Calculated properties

monoclinic Co2PtNiSi4 [Pm] was studied in PET-OMat-S (machine-learned potential), where its formation energy from the elements equals -0.6 eV atom⁻¹.
Within PBE, orthorhombic IrRuGeSi [Pmn21] is found to have a formation energy from the elements of -0.4 eV atom⁻¹.
Within LDA, Hf3Cu4Ga2 [P-62m] is found to have a formation energy from the elements of -0.4 eV atom⁻¹.
Within PBE+D3(BJ), Mo3WSe8 [Pmm2] is found to have a formation energy from the elements of -0.7 eV atom⁻¹.
Within PET-OMAD-S (machine-learned potential), tetragonal GeBiSbSe4 [I-4m2] is found to have a formation energy from the elements of -0.2 eV atom⁻¹.
Within LDA, tetragonal Cd3S2Se [I4/mmm] is found to have a formation energy from the elements of -0.6 eV atom⁻¹.
Within r2SCAN, VNbCN [P3m1] is found to have a formation energy from the elements of -0.9 eV atom⁻¹.
rhombohedral Zn2SnGeO6 [R3] was studied in PBEsol, where its formation energy from the elements equals -1.6 eV atom⁻¹.
orthorhombic Ta5WC6 [Cmmm] was studied in RPBE (remark: doubtful: it includes the strain energy of another functional's geometry), where its formation energy from the elements equals -0.5 eV atom⁻¹.
trigonal WMo3Se6Te2 [P3m1] was studied in PBE (remark: doubtful: it includes the strain energy of another functional's geometry), where its formation energy from the elements equals -0.5 eV atom⁻¹.
Within MACE-MPA-0 (machine-learned potential), hexagonal Ba2H3NO6 [P-62m] is found to have a formation energy from the elements of -1.7 eV atom⁻¹.
Within PBEsol, orthorhombic Hf2ZrGeO8 [C222] is found to have a formation energy from the elements of -3.1 eV atom⁻¹.
Within MACE-MPA-0+D3(BJ) (machine-learned potential), CuSbPCl [P3m1] is found to have a formation energy from the elements of -0.2 eV atom⁻¹.
orthorhombic lithium selenate [Cmcm] was studied in PBEsol, where its formation energy from the elements equals -1.5 eV atom⁻¹. As measured, Li2SeO4 (R-3) has a formation enthalpy of -1127.7 kJ/mol (single crystal, 298.15 K, solution calorimetry).
Within PW91, GaYN2 [P4/mmm] (remark: doubtful: it includes the strain energy of another functional's geometry) is found to have a formation energy from the elements of -0.7 eV atom⁻¹.
SeS [P1] (P1 order with 67% unlike pairs) was studied in PBE+D3(BJ), where its formation energy from the elements equals 0.0 eV atom⁻¹.